Ga2AsN in Cm; HSE06+D4; computed band gap: 1.31 eV
Ru$_{4}$LaP$_{12}$ in Im-3, cobalt at the ruthenium position (Co$_{\mathrm{Ru}}$), on 1 of 8 sublattice sites; SevenNet-0 (machine-learned potential); substitutional energy: 0.33 eV